According to MS1, BiSbSe3 (#8) (remark: doubtful: it includes the strain energy of another functional's geometry) has an energy relative to the ordered P21/m structure of -1.612 meV/atom. At the PBEsol level, ScBiS3 (#2) (P-1-ordered, unlike-pair fraction 75%) shows an energy relative to the ordered P21/m structure of 38.26 meV/atom. According to r²SCAN, AgNCO (#6) (Pm-ordered, unlike-pair fraction 100%) (remark: doubtful: it includes the strain energy of another functional's geometry) has an energy relative to the ordered P21/m structure of 56.06 meV/atom. According to PET-OMat-S (machine-learned potential), ZrSeTe (#8) (remark: doubtful: it includes the strain energy of another functional's geometry) has an energy relative to the ordered P21/m structure of 0.209 meV/atom.